We ran r²SCAN on ordered Mg3Al0.5In0.5 (P4/mmm) and found that its calculated bandgap is 0.00 eV. We ran M06-2X on In2GaAl3P6 (P-4m2) and found that its calculated bandgap is 4.28 eV.